DFT (PBE) run on Ni3Sn4 (C2/m), (110) surface, 11.6 Å film finished: surface formation energy = 1.0 J/m^2
DFT-LDA run on ordered Mg0.5Cd0.5Se(11-20) (No. 156), 8.6 Å slab (remark: doubtful: it includes the strain energy of another functional's geometry) finished: surface formation energy = 0.4 J/m^2